crystal & symmetry & method & result \\
\hline
Cs2SbH & Pnma & r2SCAN+rVV10 & Bader volume averaged over Cs sites 44.9 Å^3; Bader volume averaged over Sb sites 63.8 Å^3; Bader volume averaged over H sites 12.5 Å^3 \\
Pd7InS2 & I4/mmm & r2SCAN & partial DOS of Pd 4d states at EF per eV and Pd atom 0.52; partial DOS of In 5s states at EF per eV and In atom 0.086; partial DOS of In 5p states at EF per eV and In atom 0.091; partial DOS of S 3p states at EF per eV and S atom 0.78 \\
La2MgPd5 & I4mm & r2SCAN & La 5d PDOS per atom integrated over occupied states 2.1; normalized first moment of the occupied La 5d projected density of states about EF -3.02 eV; La 4f PDOS per atom integrated over occupied states 0.2; normalized first moment of the occupied La 4f projected density of states about EF -2.74 eV; Pd 4d PDOS per atom integrated over occupied states 9.3; normalized first moment of the occupied Pd 4d projected density of states about EF -3.29 eV \\
HfCu4Zn8 & I4/mmm & r2SCAN & CIELAB lightness L* 81; CIELAB a* 7; CIELAB b* (+ yellow, − blue) 10; CIELAB chroma C* 12 \\
RbLiUS3 & Cmcm & r2SCAN+rVV10 & ⟨q_Bader⟩(Rb) 0.83 e; ⟨q_Bader⟩(Li) 0.87 e; ⟨q_Bader⟩(U) 2.11 e; ⟨q_Bader⟩(S) -1.27 e \\
FrGdO2 & P6_3/mmc & r2SCAN & VB1–VB2 splitting in the spin channel of the VBM 0.06 eV \\
VCu5Zn4 & P4/mmm & r2SCAN & maximum local spin magnetic moment μ_spin within a sphere 1.72 Bohr magnetons \\
Ba2CuAu2 & C2/m & r2SCAN & calculated band gap with SOC 0.00 eV \\
FrZn2Br5 & P21/m & r2SCAN+rVV10 & Zn 3d PDOS per atom integrated over occupied states 10; centroid of the occupied Zn 3d PDOS (E_VBM = 0) -5.72 eV; Br 4p PDOS per atom integrated over occupied states 5.6; centroid of the occupied Br 4p PDOS (E_VBM = 0) -1.41 eV \\
V3Mn4Fe & P4/mmm & r2SCAN & resistivity–mean free path product along the worst axis 27.0 ×10⁻¹⁶ Ω m²; degree of spin polarization of the current 3 % \\
LaCu3Al5 & Cmcm & r2SCAN & ⟨q_Bader⟩(La) 1.53 e; ⟨q_Bader⟩(Cu) -2.35 e; ⟨q_Bader⟩(Al) 1.10 e \\
NaPbInF6 & P4_2nm & r2SCAN & ΔHf -2.8 eV atom⁻¹ \\
Fr2CuCl5 & I4mm & HSE06 & calculated band-gap energy 1.1 eV \\
Fe8Co & I4/mmm & r2SCAN & Fe 3d PDOS per atom integrated over occupied states 6.8; normalized first moment of the occupied Fe 3d projected density of states about EF -2.38 eV; Co 3d PDOS per atom integrated over occupied states 7.8; normalized first moment of the occupied Co 3d projected density of states about EF -2.49 eV \\
K2CdGe2O6 & C222_1 & r2SCAN & ΔHf -1.8 eV atom⁻¹ \\
Tl2HgTeSe & P2_1/m & r2SCAN+rVV10 & ΔHf -0.3 eV atom⁻¹ \\
FeInVF6 & C2 & HSE06 & max abs(m) in Fe atomic spheres 3.46 Bohr magnetons; max abs(m) in V atomic spheres 1.54 Bohr magnetons \\
RbCa2NpO6 & R3 & r2SCAN & ΔHf -2.9 eV atom⁻¹ \\
Tl2CaCuCl6 & P4/mmm & r2SCAN+rVV10 & net magnetic moment μ 0.0 μ_B/atom \\
CsRbBi2O4 & C2 & r2SCAN & effective mass of electrons 0.96 m0 \\
KBa3RhO6 & R-3c & r2SCAN & calculated band-gap energy 0.1 eV \\
Y2GeP & Cmcm & r2SCAN & unscreened Drude plasma energy 2.85 eV; minimum unscreened plasma energy over polarizations 2.25 eV; lowest plasmon energy ħω_pl 15.91 eV; solar-weighted absorptance of an optically thick sample 59 %; light transmittance τv of a 10 nm layer 39 %; spectral width of the indefinite-permittivity range 0.00 eV \\
CsBaNpO4 & I4mm & r2SCAN+U & energy above the convex hull 24 meV per atom; D_calc 6.89 g/cm^3 \\
FeInO3 & R-3 & r2SCAN+U & conduction-band effective mass parallel to the ab plane 3.2 m0 \\